Computed values

N₂H₄* → NH₂NH* + H* on Ru(10-15) at a DMPD precoverage of 1.2 nm⁻², 1.69 nm² cell, dmpd: 2,4-dimethylpentadienyl; harmonic transition-state theory on rev-vdW-DF2 (remark: this method missed its lab check on clean surfaces' barriers); log10(k_f/s⁻¹) at 200 °C 9.4; log10(k_f/s⁻¹) at 300 °C 10.1; log10(k_f/s⁻¹) at 400 °C 10.6; log10(k_rev/s⁻¹) at 300 °C, per site at unit coverages 3.5
reaction Ir(cod)(Cp)* → Ir(cyclo[CCH2CH2CHCHCH2CH2CH])(Cp)* + H* on Ir(111) precovered with 7.4 O per nm², 1.61 nm² cell, cod: 1,5-cyclooctadiene; harmonic transition-state theory on rev-vdW-DF2 (remark: this method missed its lab check on clean surfaces' barriers; the barrier may be too high, as the path starts above the reactants' lowest state; may be too fast, as any rise to the separated fragments isn't counted); log10(k_f/s⁻¹) at 200 °C 0.1; log10(k_f/s⁻¹) at 300 °C 2.5; log10(k_f/s⁻¹) at 400 °C 4.2
the reaction Ni(CO)4* → Ni(CO)3* + CO* on Ni/Si-terminated NiSi(111) precovered with 7.8 Ni per nm², 1.16 nm² cell; harmonic transition-state theory on optB88-vdW//rev-vdW-DF2 (remark: the same calculation in rev-vdW-DF2 missed its lab check on clean surfaces' barriers; an adsorbed state may be short-lived; it may split as it lands; the saddle is mainly another motion than the bond's breaking; may be too fast, as any rise to the separated fragments isn't counted); log10(k_f/s⁻¹) at 200 °C 11.9; log10(k_f/s⁻¹) at 300 °C 12.0; log10(k_f/s⁻¹) at 400 °C 12.0
detachment of acac from SiH₃ in SiH₃OC(CH₃)(CHC(CH₃)(O))* on Pt(111), with both fragments remaining adsorbed, acac: acetylacetonate; harmonic transition-state theory on r2SCAN+rVV10//rev-vdW-DF2 (remark: the same calculation in rev-vdW-DF2 missed its lab check on barriers; a lower, chelated state may have been missed; the path may rise further; it probably has a faster way to split; only an estimate, as no saddle converged; further bonds break past the saddle); log10(k_f/s⁻¹) at 200 °C 11.9; log10(k_f/s⁻¹) at 300 °C 12.0; log10(k_f/s⁻¹) at 400 °C 12.1
elementary step Al(C₂H₅)₂I* → Al(C₂H₅)₂* + I* on the Al/Cu-terminated η2-CuAl(001) surface, with cell axes ordered b < c < a; harmonic transition-state theory on rev-vdW-DF2 (remark: this method missed its lab check on barriers; the saddle has no imaginary mode on a rigid slab); log10(k_f/s⁻¹) at 200 °C 8.7; log10(k_f/s⁻¹) at 300 °C 9.5; log10(k_f/s⁻¹) at 400 °C 10.0; log10(k_rev/s⁻¹) at 300 °C, per site at unit coverages 9.7; log10 of the reactive uptake coefficient per gas-surface collision at T = 300 °C 0.0
step MoI₄* + Al* → MoI₃* + AlI* on Mo(110) with a preadsorbed Al coverage of 14.3 nm⁻², slab cell with a surface area of 1.12 nm²; harmonic transition-state theory on rev-vdW-DF2 (remark: this method missed its lab check on clean surfaces' barriers; may be too fast, as any rise to the separated fragments isn't counted); log10(k_f/s⁻¹) at 200 °C, per site at unit coverages 5.9; log10(k_f/s⁻¹) at 300 °C, per site at unit coverages 7.0; log10(k_f/s⁻¹) at 400 °C, per site at unit coverages 7.9
reaction Ru(Me-amd)2(CO)2* → Ru(CH3NC(CH3)NCH2)(Me-amd)(CO)2* + H* on Al-terminated RuAl(100) precovered with 14.9 Al per nm², 1.61 nm² cell, Me-amd: N,N'-dimethylacetamidinate; harmonic transition-state theory on r2SCAN+rVV10//rev-vdW-DF2 (remark: the same calculation in rev-vdW-DF2 missed its lab check on clean surfaces' barriers; the surface itself rearranges; the layer is metastable; may be too fast, as any rise to the separated fragments isn't counted); log10(k_f/s⁻¹) at 200 °C -2.8; log10(k_f/s⁻¹) at 300 °C 0.0; log10(k_f/s⁻¹) at 400 °C 1.9; log10 of the reactive uptake coefficient per gas-surface collision at T = 300 °C -1.3
the reaction AlCl3* → AlCl2* + Cl* on Al/Rh-terminated RhAl(110) precovered with 11.9 F per nm², 1.01 nm² cell; harmonic transition-state theory on rev-vdW-DF2 (remark: this method missed its lab check on clean surfaces' barriers; the surface itself rearranges; the layer rearranges into a lower form than its reference; an adsorbed state may be short-lived; it may split as it lands; counts from the reactant's rearranged layer; may include a further rebuilding of the surface; may be too fast, as any rise to the separated fragments isn't counted); log10(k_f/s⁻¹) at 200 °C 12.2; log10(k_f/s⁻¹) at 300 °C 12.3; log10(k_f/s⁻¹) at 400 °C 12.3